Simulation summary

Crystal, Space group, System, expt., Functional, Remark, Result
Zn6S5Se, P3m1, "Cd substituting for Zn (site 2 of 6), 1 in 18", -, DFT-PBE, -, lattice constant a 3.897 angstrom; cell length c 19.13 angstrom; avg. dopant–NN distance (4 neighbors) 2.530 angstrom; atomic volume change ΔΩ/Ω0 1.504 %
tetragonal ordered W0.5Mo0.5O3, "P4cc, #103", "vanadium at the W position, substituted fraction x = 1/4", -, DFT-PBE, -, lattice constant a 5.287 angstrom; cell length c 8.260 angstrom; avg. dopant–NN distance (5 neighbors) 1.847 angstrom; atomic volume change ΔΩ/Ω0 1.756 %
Sb4Se3Te3, C2/m, -, -, DFT-PBEsol, -, lattice constant a 19.55 angstrom; b lattice parameter 4.144 angstrom; cell length c 7.185 angstrom; density ρ 6.355 g/cm^3; avg. NN distance rNN 2.885 angstrom; β (conventional cell) 96.55 deg
Ca2N, R-3m, -, a = 3.638 Å (anti-CdCl2 type), DFT-r2SCAN, -, lattice constant a 3.601 angstrom; cell length c 19.31 angstrom; density ρ 2.163 g/cm^3; avg. NN distance rNN 2.426 angstrom; minimum nearest-neighbour distance 2.426 angstrom
rhombohedral Li7ZnSi4, "R3m, #160", dopants close together, -, DFT-PBEsol, -, lattice constant a 8.582 angstrom; cell length c 18.06 angstrom; shortest Zn–Zn distance 3.486 angstrom
trigonal HfSeS, "P3m1, #156", "Al at the Hf position (site 1 of 2), substituted fraction x = 1/8", -, r2SCAN+D3(BJ), -, lattice constant a 3.666 angstrom; cell length c 12.01 angstrom; avg. dopant–NN distance (6 neighbors) 2.512 angstrom; atomic volume change ΔΩ/Ω0 -2.588 %
orthorhombic Ag4In7Bi, "Amm2, #38", -, -, DFT-r2SCAN, "doubtful: the k-mesh, or the interpolation on it, may be too coarse", lattice constant a 9.803 angstrom; b lattice parameter 5.778 angstrom; cell length c 9.777 angstrom
α-CdIn2Se4, -, "Al at the Cd position, (001)-oriented, in-plane biaxial strain of +1%, 1 of 4 sites doped", -, DFT-PBEsol, -, lattice constant a 5.840 angstrom; cell length c 5.775 angstrom; avg. dopant–NN distance (4 neighbors) 2.426 angstrom; atomic volume change ΔΩ/Ω0 -1.269 %
MgPb, C2/m, -, -, DFT-PBE, -, lattice constant a 11.46 angstrom; b lattice parameter 3.477 angstrom; cell length c 5.518 angstrom; density ρ 7.199 g/cm^3; avg. NN distance rNN 3.191 angstrom; β (conventional cell) 103.7 deg
tetragonal CdAl2Se4, "I4_1/amd, #141", "Ag at the Cd position, substituted fraction x = 1/4", -, DFT-PBEsol, -, lattice constant a 7.609 angstrom; cell length c 10.85 angstrom; avg. dopant–NN distance (4 neighbors) 2.559 angstrom; atomic volume change ΔΩ/Ω0 -0.866 %
rhombohedral ordered Hf0.4Ti0.6N, "R-3m, #166", "Zr at the Ti position (site 1 of 2), 11.1% Zr doping", -, DFT-PBEsol, -, lattice constant a 3.089 angstrom; cell length c 37.53 angstrom; avg. dopant–NN distance (6 neighbors) 2.225 angstrom; atomic volume change ΔΩ/Ω0 1.749 %
TiS2, -, "In substituting for Ti in a sheet, 1 in 12", -, DFT (LDA), -, lattice constant a 3.342 angstrom; thickness excluding van der Waals radii 2.963 angstrom; avg. dopant–NN distance (6 neighbors) 2.567 angstrom; relative change in area per atom 1.597 %
cubic CoSbS, "P2_13, #198", "Ni at the Co position, 12.5% Ni doping", -, DFT-r2SCAN, -, lattice constant a 5.840 angstrom; avg. dopant–NN distance (6 neighbors) 2.458 angstrom; atomic volume change ΔΩ/Ω0 0.691 %
In3PAs2, P3m1, -, -, DFT-PBEsol, -, lattice constant a 4.248 angstrom; cell length c 10.41 angstrom
HgZnSSe, P3m1, "As substituting for Se (site 2 of 3), 1 in 9", -, DFT-PBEsol, -, lattice constant a 4.030 angstrom; cell length c 20.28 angstrom; avg. dopant–NN distance (4 neighbors) 2.400 angstrom; atomic volume change ΔΩ/Ω0 -0.276 %
trigonal CuInSe2, "P3m1, #156", -, "CuInSe2 (chalcopyrite, I-42d): density = 5.77 g/cm³", DFT-PBEsol, -, lattice constant a 4.060 angstrom; cell length c 6.715 angstrom; density ρ 5.827 g/cm^3; avg. NN distance rNN 2.446 angstrom; minimum nearest-neighbour distance 2.384 angstrom